| crystal | space group | theory | remark | result |
|---|---|---|---|---|
| Hf3SnS8 | P2 | r2SCAN | - | hole effective mass m_h* harmonically averaged over directions 0.406 m_e; max. Γ phonon freq. (computed cell) 393.1 cm-1; excess enthalpy over a mechanical mixture of Pbcn SnS2 and Pbcn HfS2 5.248 meV atom⁻¹ |
| BaFeAsO6 | P312 | HSE06 | not the ground state; doubtful | hole effective mass m_h* harmonically averaged over directions 1.996 m_e |
| Na2HOBr | P21/m | PBEsol+D3 | doubtful | hole effective mass m_h* harmonically averaged over directions 0.907 m_e |
| KIBr2 | P63/mmc | BEEF-vdW | - | hole effective mass m_h* harmonically averaged over directions 2.180 m_e; elastic stiffness coefficient c11 8.97 GPa; elastic stiffness coefficient c12 5.83 GPa; elastic stiffness coefficient c13 9.54 GPa; elastic stiffness coefficient c33 26.73 GPa |
| K3H2Cl | P-3m1 | PBEsol+D3(BJ)-ATM | doubtful | hole effective mass m_h* harmonically averaged over directions 2.399 m_e |
| CaAl2Se4 | I-42m | PBEsol | - | hole effective mass m_h* harmonically averaged over directions 1.163 m_e; elastic stiffness coefficient c11 46.16 GPa; elastic stiffness coefficient c12 44.93 GPa; elastic stiffness coefficient c13 20.60 GPa; elastic stiffness coefficient c33 44.94 GPa |
| BaSrAlTaO6 | F-43m | r2SCAN | doubtful | hole effective mass m_h* harmonically averaged over directions 1.171 m_e |
| HgTlInSnI4 | Cm | OFR2 | - | hole effective mass m_h* harmonically averaged over directions 0.329 m_e |
| ordered GaAs0.8Sb0.2 | Cm | r2SCAN | - | hole effective mass m_h* harmonically averaged over directions 0.099 m_e |
| PbRuTeO6 | P312 | LAK | - | hole effective mass m_h* harmonically averaged over directions 1.777 m_e; maximum spin magnetic moment on a single atom 1.490 Bohr magnetons |
| RbScGeBr6 | P312 | PBEsol | doubtful: two programs disagree under PBEsol | hole effective mass m_h* harmonically averaged over directions 5.574 m_e |
| ordered Hg0.5Zn0.5S0.5Te0.5 | I212121 | r2SCAN | - | hole effective mass m_h* harmonically averaged over directions 0.171 m_e |
| ordered Mg0.2Cd0.8Se | I-4m2 | r2SCAN | - | hole effective mass m_h* harmonically averaged over directions 0.324 m_e; Hill shear modulus 15.79 GPa; modulus of elasticity (Hill average) 43.00 GPa; elastic stiffness coefficient c11 78.16 GPa; elastic stiffness coefficient c12 31.69 GPa |
| ordered NaBeAs0.5P0.5 | C2/m | HSE06 | - | hole effective mass m_h* harmonically averaged over directions 0.371 m_e; Hill shear modulus 38.73 GPa; modulus of elasticity (Hill average) 92.67 GPa; max. Γ phonon freq. (computed cell) 653.4 cm-1; excess enthalpy over a mechanical mixture of P63/mmc NaBeP and P63/mmc NaBeAs 2.955 meV atom⁻¹; ν (Hill average) 0.197 |
| AuAsS2 | P-1 | r2SCAN | - | hole effective mass m_h* harmonically averaged over directions 0.480 m_e; Hill shear modulus 10.16 GPa; modulus of elasticity (Hill average) 26.81 GPa; max. Γ phonon freq. (computed cell) 421.8 cm-1; ν (Hill average) 0.320; polycrystalline longitudinal sound velocity 2.628 km/s |
| Ca2MoSeO8 | I-4 | PBEsol | doubtful | hole effective mass m_h* harmonically averaged over directions 3.543 m_e |
| ordered LiAlTe0.5Se1.5 | C2 | PBEsol | - | hole effective mass m_h* harmonically averaged over directions 0.527 m_e; Hill shear modulus 15.80 GPa; modulus of elasticity (Hill average) 41.41 GPa; max. Γ phonon freq. (computed cell) 370.6 cm-1; excess enthalpy over a mechanical mixture of I-42d LiAlSe2 and I-42d LiAlTe2 7.938 meV atom⁻¹; ν (Hill average) 0.310 |
| LiZrRhGe | F-43m | MS1 | - | hole effective mass m_h* harmonically averaged over directions 0.864 m_e |
| CdTiTeO6 | P312 | mTASK | doubtful | hole effective mass m_h* harmonically averaged over directions 1.728 m_e |
| BaSrZnB2O6 | Cm | vdW-DF-C09 | doubtful | hole effective mass m_h* harmonically averaged over directions 1.234 m_e |
| ordered Ba0.75Sr0.25CaSn | Pm | PBEsol | doubtful: the gap is so narrow that the bands may be inverted | hole effective mass m_h* harmonically averaged over directions 0.484 m_e |
| Rb4KAgTe2H2 | I4/mmm | r2SCAN | - | hole effective mass m_h* harmonically averaged over directions 0.613 m_e |
| AgTlSnCl6 | P312 | optB88-vdW | - | hole effective mass m_h* harmonically averaged over directions 1.503 m_e; Hill shear modulus 4.20 GPa; modulus of elasticity (Hill average) 11.72 GPa; elastic stiffness coefficient c11 33.12 GPa; elastic stiffness coefficient c12 24.52 GPa; elastic stiffness coefficient c13 13.79 GPa |
| YNbO4 | P2/c | PBEsol | - | hole effective mass m_h* harmonically averaged over directions 1.721 m_e; Hill shear modulus 69.53 GPa; modulus of elasticity (Hill average) 182.3 GPa; max. Γ phonon freq. (computed cell) 792.9 cm-1; ν (Hill average) 0.311; polycrystalline longitudinal sound velocity 6.695 km/s |
| Ba2Mg2P2O | P63/mmc | PBEsol | - | hole effective mass m_h* harmonically averaged over directions 0.546 m_e; Hill shear modulus 32.88 GPa; modulus of elasticity (Hill average) 82.74 GPa; elastic stiffness coefficient c11 102.3 GPa; elastic stiffness coefficient c12 53.82 GPa |
| BaSr3AsSbBr2 | Pm | HSE06 | doubtful | hole effective mass m_h* harmonically averaged over directions 0.618 m_e |
| ordered Sc0.5Al0.5N | R3m | PBEsol | doubtful | hole effective mass m_h* harmonically averaged over directions 2.240 m_e |
| KNa3H2O2Cl2 | Pm | r2SCAN | doubtful | hole effective mass m_h* harmonically averaged over directions 5.284 m_e |
| KMgAgTe2 | I-4m2 | PBEsol | - | hole effective mass m_h* harmonically averaged over directions 0.742 m_e; Hill shear modulus 8.89 GPa; modulus of elasticity (Hill average) 23.73 GPa; elastic stiffness coefficient c11 54.50 GPa; elastic stiffness coefficient c12 8.66 GPa |
| MgAl2Se2S2 | P2 | TASK | - | hole effective mass m_h* harmonically averaged over directions 1.025 m_e |
| MgHgS2 | I-42d | PBEsol | - | hole effective mass m_h* harmonically averaged over directions 0.457 m_e; Hill shear modulus 16.72 GPa; modulus of elasticity (Hill average) 45.81 GPa; elastic stiffness coefficient c11 69.51 GPa; elastic stiffness coefficient c12 51.73 GPa |
| AuGeAs | R3m | LDA | - | hole effective mass m_h* harmonically averaged over directions 0.197 m_e |